Nd2FeIrO6 (P4/mmm, No. 123) by PBEsol → net spin moment 1.01 μ_B/atom
Pt3Au8 (C2/m, No. 12) by LAK → DOS within ~0.4 eV of E_F 0.297 states/eV per atom
C2N2Te3 (Pnma, No. 62), at 0.5 GPa by r²SCAN+rVV10 (remark: doubtful) → hole effective mass m_h* harmonically averaged over directions 0.765 m_0
ordered CaS0.8Se0.2 (C2/m, No. 12), +1.5% shear strain between [001] and [010] by PBEsol → hole effective mass m_h* harmonically averaged over directions 0.491 m_0, strain-induced change in total energy 0.776 meV/atom, τ 0.721 GPa
epsilon1-Cu3Ge (Pmmn, No. 59), +2% uniaxial strain along [100] by PBEsol → average volume per atom 12.3 Å³/atom
WCl6 (P-31m, No. 162) by HSE06 → calculated E_g 2.48 eV
Fe2AuPdNi4 (P4/mmm, No. 123) by LDA → net spin moment 1.07 μ_B/atom
TiCoRhSi (Cmmm, No. 65), +2% biaxial strain in the (001) plane, other dimensions held by PBEsol → calculated E_g 0.00 eV